DFT results

Crystal  Symmetry  Functional  Remark  Result  experiment
AgNiCo3O8  #12  r2SCAN+U  the magnetic order is undecided  largest atomic moment 1.02 μB; magnetisation 0.00 T; lead of parallel spins over the best other order -12 meV per magnetic atom  -
Y2CuO4  #139  r2SCAN+rVV10  -  largest atomic moment 0.49 μB; magnetisation 0.00 T; lead of parallel spins over the best other order -94 meV per magnetic atom  -
CeReFeB6  #47  DFT-r2SCAN  -  largest atomic moment 0.60 μB; magnetisation 0.00 T; size of the spin polarisation at Fermi level 0.0 %; lead of parallel spins over the best other order -20 meV per magnetic atom  -
Cs2CrF4  P4/mmm  r2SCAN+U  -  largest atomic moment 2.90 μB; magnetisation 0.00 T; lead of parallel spins over the best other order -53.3 meV per magnetic atom  -
NaMnBr4  #43  r2SCAN+U  -  largest atomic moment 4.01 μB; magnetisation 0.27 T; lead of parallel spins over the best other order 10 meV per magnetic atom  -
Ag5Pb2O6  #143  DFT-r2SCAN  -  largest atomic moment 0.37 μB; magnetisation 0.06 T; size of the spin polarisation at Fermi level 100 %; lead of parallel spins over the best other order 6 meV per magnetic atom  -
FeCoNi2Be6  #123  DFT-r2SCAN  -  largest atomic moment 2.40 μB; magnetisation 0.00 T; size of the spin polarisation at Fermi level 0.0 %; lead of parallel spins over the best other order -1.6 meV per magnetic atom  -
K2Mn3S4  #72  DFT-PBE  -  largest atomic moment 3.73 μB; magnetisation 0.00 T; lead of parallel spins over the best other order -528 meV per magnetic atom  -
Fe2VO5  C2/c  r2SCAN+U  -  largest atomic moment 3.86 μB; magnetisation 0.00 T; lead of parallel spins over the best other order -101 meV per magnetic atom  -
K2CrSbF6  #166  r2SCAN+U  -  largest atomic moment 2.44 μB; magnetisation 0.03 T  -
Gd2SeBr2  R-3m  r2SCAN+rVV10  -  largest atomic moment 7.06 μB; magnetisation 0.00 T; size of the spin polarisation at Fermi level 0.0 %; lead of parallel spins over the best other order -44 meV per magnetic atom  -
PbFe4O2F10  #38  r2SCAN+U  -  largest atomic moment 3.94 μB; magnetisation 0.00 T; lead of parallel spins over the best other order -198 meV per magnetic atom  -
Fe2Sn3Sb  #42  DFT-PBE  -  largest atomic moment 2.00 μB; magnetisation 0.00 T; size of the spin polarisation at Fermi level 0.0 %; lead of parallel spins over the best other order -1 meV per magnetic atom  -
EuAgP  #194  DFT-PBE  -  largest atomic moment 6.81 μB; magnetisation 1.22 T; size of the spin polarisation at Fermi level 100 %; lead of parallel spins over the best other order 12 meV per magnetic atom  -
β-FeSe  #129  r2SCAN+rVV10  -  largest atomic moment 3.05 μB; magnetisation 0.00 T; lead of parallel spins over the best other order -355 meV per magnetic atom  -
TlFeSe2  #33  DFT-r2SCAN  -  largest atomic moment 3.41 μB; magnetisation 0.00 T; lead of parallel spins over the best other order -495 meV per magnetic atom  TlFeSe2 (C2/m): ordered moment 2.1 μB (for Fe, moment perpendicular to chain)
MnSbF8  P-1  DFT-r2SCAN  the magnetic order is undecided  largest atomic moment 3.09 μB; magnetisation 0.35 T; lead of parallel spins over the best other order 0.0 meV per magnetic atom  -
ZrCoOsGa  #216  DFT-r2SCAN  -  largest atomic moment 0.09 μB; magnetisation 0.00 T; size of the spin polarisation at Fermi level 68 %; lead of parallel spins over the best other order 0.0 meV per magnetic atom  -
Na2RuIrO6  #148  r2SCAN+rVV10  -  largest atomic moment 1.39 μB; magnetisation 0.00 T  -
LiFe2NbO6  Fdd2  r2SCAN+U  -  largest atomic moment 3.91 μB; lead of parallel spins over the best other order -10.4 meV per magnetic atom  -
MnTi2Br6  #12  r2SCAN+U  -  largest atomic moment 4.56 μB; magnetisation 0.00 T; lead of parallel spins over the best other order -11 meV per magnetic atom  -
Li5CrCl8  #65  r2SCAN+U  the magnetic order is undecided  largest atomic moment 2.76 μB; magnetisation 0.13 T; lead of parallel spins over the best other order 0.0 meV per magnetic atom  -
CsLaCo2O6  #225  DFT-r2SCAN  -  largest atomic moment 2.26 μB; magnetisation 0.63 T; size of the spin polarisation at Fermi level 61 %; lead of parallel spins over the best other order 41 meV per magnetic atom  -
Cs2Mn3S4  #21  DFT-r2SCAN  -  largest atomic moment 4.11 μB; magnetisation 0.25 T; lead of parallel spins over the best other order -346 meV per magnetic atom  -